Calculations on the intermediate in the aqueous cleavage of the Si-F bond of Si(SiH3)3-F (a cluster model of silicon after a halogen's etch) by HO2⁻ (keeping its O-O bond) (3 further explicit waters, etchant at 1 mol/L, associative path; at this point: adduct) with B3LYP-D4/C-PCM yield a silicon–fluorine separation along the bond to the leaving group of 1.825 Å, a Si-O bond length (entering group) of 1.848 Å and an angle θ between the newly formed bond and the bond to the leaving group (LG) of 175 degrees.
With B3LYP-D4/C-PCM, we obtain for the second intermediate in the aqueous cleavage of the Si-F bond of Si(OSiH3)(OH)2-F (a cluster model of fluorinated SiO2) by acid hydrolysis with H3O⁺ (3 further explicit waters, etchant at 1 mol/L, associative path; at this point: adduct) a silicon–fluorine separation along the bond to the leaving group of 1.731 Å.
Calculations on gaseous SiF3(NiPr2) with PBE0-D3(BJ) yield a distance from the central Si to the ligand F atom of 1.579 Å, a distance from the central Si to the ligand N atom of 1.673 Å, an IAO atomic charge at the Si centre of 1.96 e and a central-atom Si charge from Bader charge analysis of 3.29 e.
With B3LYP-D4/C-PCM, we obtain for the fourth transition state in the aqueous cleavage of the Si-F bond of SiF3-F by HO2⁻ (keeping its O-O bond) (3 further explicit waters, etchant at 1 mol/L, associative path; at this point: Si-F breaks and 3 H transfers) a silicon–fluorine separation along the bond to the leaving group of 2.234 Å and a magnitude of the imaginary wavenumber of 160 1/cm.
Calculations on gaseous SiF2(NH3)⁺ (doublet, cation of: amminedifluorosilicon) with ωB97X-D3(BJ) yield a centre-to-ligand Si–F distance of 1.567 Å, a Si–N distance of 1.895 Å, an angle subtended at Si by two F atoms of 113 degrees and a ∠F–Si–N of 100 degrees.
Calculations on the first transition state in the aqueous cleavage of the Si-F bond of Si(OSiH3)3-F (a cluster model of fluorinated SiO2) by NH3 (3 further explicit waters, etchant at 1 mol/L, associative path; at this point: Si-N forms) with B3LYP-D4/C-PCM yield a silicon–fluorine separation along the bond to the leaving group of 1.661 Å, a magnitude of the imaginary wavenumber of 176 1/cm, an internuclear distance of the nascent Si–N bond of 2.504 Å and an angle between the forming bond and the leaving-group bond of 177 degrees.
Calculations on the gas-phase silylation reaction SiF₄ + Si₂H₆ → SiH₃SiF₃ + SiH₃F with ωB97X-D3(BJ) yield a length of the reacting Si–F bond in the first reactant of 1.57 Å, a first-reactant Mayer bond order for the Si–F bond that undergoes reaction of 1.20, a first reactant's Hirshfeld charge on silicon of 0.69 e, a reacting Si–Si bond distance in reactant 2 of 2.33 Å, a Si-Si Mayer bond order (reacting bond, second reactant) of 0.95 and a Hirshfeld atomic charge of Si at the reaction center in reactant 2 of 0.2 e.
With ωB97X-D3(BJ), we obtain for the transition state for gas-phase ligand exchange between SiF₄ and SiH₃N(CH₃)₂ to give SiF₃N(CH₃)₂ and SiH₃F (singlet pathway) a distance between the Si and F atoms of the bond being made of 1.79 Å and a Mayer bond order between the bond-forming Si and F atoms of 0.66.